Simulation summary

[DFT-PBEsol] CoFe intermetallic (No. 65): density of states within about 0.2 eV of the Fermi energy = 0.912 states/eV per atom, mean Fermi speed = 3.554 10⁵ m/s, spin polarisation in the vicinity of the Fermi level = -62.33 %, largest on-site spin moment = 2.529 Bohr magnetons; vs experiment: CoFe (Pm-3m): ordered moment = 2.9 μB (for Fe, ordered alloy, neutron diffraction and magnetometer)
[DFT-PBE] calcium ruthenium niobium oxide (Ca2RuNbO6) (No. 87): density of states within about 0.2 eV of the Fermi energy = 0.365 states/eV per atom, spin polarisation in the vicinity of the Fermi level = -93.10 %, largest on-site spin moment = 0.594 Bohr magnetons
[DFT (r2SCAN)] B2NSb (No. 12) (remark: doubtful): density of states within about 0.2 eV of the Fermi energy = 0.077 states/eV per atom
[DFT-PBEsol] cubic perovskite lanthanum titanium trioxide: density of states within about 0.2 eV of the Fermi energy = 0.387 states/eV per atom
[DFT-PBEsol] Mn2Cu2GeSb (Pmm2), +2% biaxial strain in the (100) plane: density of states within about 0.2 eV of the Fermi energy = 0.613 states/eV per atom, spin polarisation in the vicinity of the Fermi level = -3.71 %, largest on-site spin moment = 3.066 Bohr magnetons, strain-induced change in total energy = 5.999 meV atom⁻¹, average of the two in-plane principal stresses (tension taken as positive) = 3.187 GPa
[DFT-PBE] CoPdF4 (Cmmm) (remark: doubtful: the run may have ended in a false, metastable or unconverged electronic or spin state): density of states within about 0.2 eV of the Fermi energy = 0.510 states/eV per atom, spin polarisation in the vicinity of the Fermi level = -12.86 %, largest on-site spin moment = 2.517 Bohr magnetons
[DFT-PBE] hafnium molybdenum nitride (Hf2MoN3) (No. 164), +1.2% biaxial strain in the (0001) plane: density of states within about 0.2 eV of the Fermi energy = 0.492 states/eV per atom, average of the two in-plane principal stresses (tension taken as positive) = 3.832 GPa
[DFT (r2SCAN)] titanium cobalt nickel silicide (Ti3Co2NiSi3) (No. 38), +1.5% biaxial strain in the (001) plane: density of states within about 0.2 eV of the Fermi energy = 0.651 states/eV per atom
[DFT-PBEsol] HfSi4CGe4 (R3m): density of states within about 0.2 eV of the Fermi energy = 0.498 states/eV per atom
[DFT-PBEsol] Ba2TaOsO6 (P4/mmm): density of states within about 0.2 eV of the Fermi energy = 0.389 states/eV per atom
[DFT-PBEsol] NiCuAl3 intermetallic (No. 156): density of states within about 0.2 eV of the Fermi energy = 0.199 states/eV per atom
[r²SCAN+rVV10] L12 Ru3Nb (No. 221): density of states within about 0.2 eV of the Fermi energy = 1.044 states/eV per atom, mean Fermi speed = 5.182 10⁵ m/s
[DFT (LDA)] barium bismuth niobium oxide (Ba2BiNbO6) (No. 123), at 7.5 GPa: density of states within about 0.2 eV of the Fermi energy = 0.139 states/eV per atom
[DFT-PBE] ordered PtNiGe0.5Si1.5 (No. 6), +2% biaxial strain in the (010) plane: density of states within about 0.2 eV of the Fermi energy = 0.367 states/eV per atom, strain-induced change in total energy = 6.299 meV atom⁻¹, average of the two in-plane principal stresses (tension taken as positive) = 3.597 GPa
[GFN1-xTB (tight binding)] PbSi3C2Ge2 (No. 35), -3% uniaxial strain along [001]: density of states within about 0.2 eV of the Fermi energy = 0.279 states/eV per atom, strain-induced change in total energy = 5.557 meV atom⁻¹, stress along the uniaxial loading direction (positive for tension) = -3.188 GPa
[DFT (LDA)] Hf2TiCN2 (Imm2), +2.25% biaxial strain in the (001) plane, other dimensions held: density of states within about 0.2 eV of the Fermi energy = 0.338 states/eV per atom
[DFT-PBE] RuCuTi2 (P4/mmm): density of states within about 0.2 eV of the Fermi energy = 0.953 states/eV per atom, mean Fermi speed = 2.700 10⁵ m/s
[DFT (LDA)] hafnium vanadium titanium oxide (HfVTiO6) (No. 156): density of states within about 0.2 eV of the Fermi energy = 0.315 states/eV per atom, spin polarisation in the vicinity of the Fermi level = 100 %, largest on-site spin moment = 0.993 Bohr magnetons
[DFT (r2SCAN)] ordered W0.5Mo0.5N (No. 156): density of states within about 0.2 eV of the Fermi energy = 0.323 states/eV per atom
[revPBE] PbSnSbBi (R3m), on the lattice of PbSnAsBi: density of states within about 0.2 eV of the Fermi energy = 0.535 states/eV per atom, mean Fermi speed = 5.606 10⁵ m/s
[PBE+D3] diantimony tetroxide (SbO2) (No. 141): density of states within about 0.2 eV of the Fermi energy = 0.236 states/eV per atom
[PW91] diplatinum silicide (Pt2Si) (No. 194): density of states within about 0.2 eV of the Fermi energy = 0.407 states/eV per atom
[DFT-PBE] CuInH2O2 (No. 115): density of states within about 0.2 eV of the Fermi energy = 0.113 states/eV per atom
[DFT-PBEsol] MnCo4Ni3 intermetallic (No. 115), -1% uniaxial strain along [001]: density of states within about 0.2 eV of the Fermi energy = 0.960 states/eV per atom, spin polarisation in the vicinity of the Fermi level = -26.01 %, largest on-site spin moment = 3.006 Bohr magnetons, strain-induced change in total energy = 0.556 meV atom⁻¹, stress along the uniaxial loading direction (positive for tension) = -1.578 GPa